DFT results

SG4 predicts that Ba4AuGa in P4/mmm has a heat of formation of -0.34 eV per atom.

r2SCAN gives magnesium indium telluride in P-42m a heat of formation of -0.64 eV per atom.

HSE06 gives InTaSe4 in P2/c a heat of formation of -0.59 eV per atom.

MACE-MPA-0 (machine-learned potential) gives Sr2AuBiO6 in C2/m a heat of formation of -1.72 eV per atom.

vdW-DF2 gives Rb3AsSe4 in I-43m a heat of formation of -0.94 eV per atom.

r2SCAN+D3(BJ)-ATM gives Sc2ZrGaO in P4/mmm a heat of formation of -1.56 eV per atom.

PET-MAD-S 1.6 (machine-learned potential) predicts that InGa3P4 in P3m1 has a heat of formation of -0.45 eV per atom.

r2SCAN gives PtNiSi in P42/mmc a heat of formation of -0.57 eV per atom.